Task: estimate the DFT-r2SCAN result for TiSiC₂ in #115 (uniaxial ε_[001] = +2%, ε⊥ = 0).
Answer: mean distance to the closest neighbouring atom 1.959 angstrom, smallest first-neighbour distance of carbon 1.915 angstrom and longest C–neighbour distance in the first coordination sphere 2.054 angstrom